formula; system; theory; remark; preferred charge state for a Fermi level at the Si valence-band edge [e]; charge state of lowest formation energy at the Si conduction band minimum [e]
silicon vacancy (V_Si) in the vicinity of the Si(111)-SiO2 interface; Δz = 1.9 Å into Si from interface 1, site with coordination 4 (all Si); TASK; "one site in one model; shallow levels aren't counted; a nearby site is lower; a lower state of another sort isn't counted; the carrier is trapped on other atoms nearby"; 0.00; -2